OH-terminated α-cristobalite SiO2(101) with 4.9 OH nm⁻² as single silanols, reaction O-Si(SiCl3)Cl2* + iPrOH → O-Si(SiCl3)Cl(OiPr)* + HCl (co-reactant's ligand exchange; following O-H* + Si2Cl6 → O-Si(SiCl3)Cl2* + HCl; the grafted Si is bonded to one O of the surface; SiCl3 = trichlorosilyl), 1.63 nm² surface cell / transition-state theory on HSE06-D3(BJ)//r2SCAN+rVV10 with a ωB97M-V cluster correction (remark: r2SCAN+rVV10 missed its lab check on barriers; a higher saddle may lie on the way) / log10 of the rate constant (s⁻¹) for reaction from the adsorbed state at 300 °C 6.1 / log10 of the rate constant (s⁻¹) for reaction from the adsorbed state at 400 °C 6.9
β-Si3N4(0001) with 6.0 NH2 and 6.0 NH per nm², reaction N-SiH2Me* + NH3 → N-SiHMe(NH2)* + H2 (co-reactant's ligand exchange; following N-H* + SiH3Me → N-SiH2Me* + H2; the grafted Si is bonded to one NH of the surface), 1.50 nm² cell / transition-state theory on HSE06-D3(BJ)//r2SCAN+rVV10 (remark: r2SCAN+rVV10 missed its lab check on barriers) / log10 of the rate constant (s⁻¹) for reaction from the adsorbed state at 300 °C -2.2 / log10 of the rate constant (s⁻¹) for reaction from the adsorbed state at 400 °C -0.2
clean Ge(111) 2×2 surface with Ge adatoms, reaction AlCl3(g) → AlCl2* + Cl* (dissociative adsorption; AlCl2 goes to the Ge rest atom and Cl to the Ge adatom) at an adatom and the nearest rest atom (bare Ge and bare Ge), surface cell area 1.66 nm² / transition-state theory on HSE06-D3(BJ)//r2SCAN+rVV10 (remark: r2SCAN+rVV10 missed its lab check on barriers; the saddle may be that of another motion) / log10 of the rate constant in s⁻¹ from the adsorbed state at 300 °C 5.4 / log10 of the rate constant in s⁻¹ from the adsorbed state at 400 °C 6.4 / log10 of the rate constant in s⁻¹ from the adsorbed state at 500 °C 7.2
clean AlN(10-10), reaction GaCl3(g) → GaCl2* + Cl* (dissociative adsorption; GaCl2 goes to the N atom and Cl to the Al atom) at two top atoms that face each other across a trough (bare Al and bare N), 1.23 nm² cell / transition-state theory on RPBE//r2SCAN+rVV10 (remark: r2SCAN+rVV10 missed its lab check on barriers; other bonds change too) / log10 of the rate constant in s⁻¹ from the adsorbed state at 1100 °C 12.3 / log10 of the rate constant in s⁻¹ from the adsorbed state at 1350 °C 12.4 / log10 of the rate constant in s⁻¹ from the adsorbed state at 1600 °C 12.5
otherwise clean Si0.5Ge0.5(001)-(2×1) coherently strained to Si (−2.0% strain), reaction SH* → S* + H* (decomposition of an adsorbed fragment; the group's H moves to a surface Si atom that is two bonds from its site) at the two atoms of one dimer (Si-SH and Si-H), surface cell area 2.36 nm² / transition-state theory on HSE06-D3(BJ)//r2SCAN+rVV10 (remark: r2SCAN+rVV10 missed its lab check on barriers; one random arrangement of the alloy; the reference surface relaxed to a lower form) / log10(k/s⁻¹) at 400 °C 6.8 / log10(k/s⁻¹) at 600 °C 8.1 / log10(k/s⁻¹) at 800 °C 8.9 / log10(k/s⁻¹) at 1000 °C 9.5
otherwise bare Si(001)-2×1, reaction CH3* → CH2* + H* (decomposition of an adsorbed fragment; the group's H moves to a surface Si atom that is bonded to its site, and its C atom bonds to a surface Si atom that is bonded to its site) at neighbouring atoms of two dimers in one row (Si-CH3 and Si-H), 2.36 nm² surface cell / transition-state theory on r2SCAN+rVV10 (remark: this method missed its lab check on barriers; a state with two lone dangling bonds may have a lower, spin-polarized form) / log10 of the barrier-crossing rate constant (k in s⁻¹) at 400 °C -1.0 / log10 of the barrier-crossing rate constant (k in s⁻¹) at 600 °C 2.2 / log10 of the barrier-crossing rate constant (k in s⁻¹) at 800 °C 4.1 / log10 of the barrier-crossing rate constant (k in s⁻¹) at 1000 °C 5.5
clean (110) surface of GaP, reaction Mg(C5H5)2(g) → MgC5H5* + C5H5* (dissociative adsorption; MgC5H5 goes to the P atom and C5H5 to the Ga atom) at two bonded surface atoms (bare Ga and bare P), surface cell area 1.25 nm² / transition-state theory on ωB97M-V//r2SCAN+rVV10 (remark: r2SCAN+rVV10 missed its lab check on barriers) / log10 of the rate constant in s⁻¹ from the adsorbed state at 400 °C 3.1 / log10 of the rate constant in s⁻¹ from the adsorbed state at 550 °C 4.9 / log10 of the rate constant in s⁻¹ from the adsorbed state at 700 °C 6.1
hydroxylated α-Al2O3(0001), with 15.3 bridging OH per nm², reaction O-H* + O-Al(OMe)2* → (O)2Al(OMe)* + MeOH (later ligand exchange; following O-H* + Al(OMe)3 → O-Al(OMe)2* + MeOH; the grafted Al is bonded to one O and two OH of the surface), 1.37 nm² cell / transition-state theory on rev-vdW-DF2//r2SCAN+rVV10 (remark: r2SCAN+rVV10 missed its lab check on barriers; the products lie above the transition state) / log10 of the barrier-crossing rate constant (k in s⁻¹) at 100 °C 9.7 / log10 of the barrier-crossing rate constant (k in s⁻¹) at 200 °C 10.4 / log10 of the barrier-crossing rate constant (k in s⁻¹) at 300 °C 10.9 / log10 of the barrier-crossing rate constant (k in s⁻¹) at 400 °C 11.2